Compound & Space group & System & Functional & Remark & Result \\
\hline
H$_{4}$MnO$_{2}$Cl$_{2}$ & C2/m & - & r2SCAN meta-GGA & not the ground state & min. H–1NN distance 0.976 angstrom; longest H bond length in the first coordination shell 0.976 angstrom \\
PdO$_{2}$F & C222$_{1}$ & ε$_{biax}$ = -1.5% in the (010) plane & DFT (PBEsol) & - & atomic volume 11 A^3/atom \\
GdSH & P4/nmm & external pressure of 4 GPa & BEEF-vdW & doubtful: so small a gap may close between the k-points & computed band gap E$_{g}$ 0.0 eV \\
Al2CuAgO4 & P-6m2 & - & EV93 & doubtful & hole conductivity effective mass (directional harmonic mean) 6.790 m_0 \\
Gd$_{2}$CN$_{2}$O$_{2}$ & P$\bar{3}$m1 & ε$_{biax}$ = +1.6% in the (0001) plane & DFT (PBEsol) & - & magnetization M 2.0 Bohr magnetons per atom \\
PtSi$_{2}$O$_{4}$ & P2$_{1}$/c & -1% [100] uniaxial strain & rev-vdW-DF2 & - & atomic volume 11 A^3/atom \\
PuB$_{12}$ & Fm$\bar{3}$m & +2% [001] uniaxial strain & PBEsol+SOC & - & computed band gap E$_{g}$ 0.0 eV \\
Ti4InCN2 & P-6m2 & - & RPA@r2SCAN & - & E$_{f}$ -1.1 eV/atom \\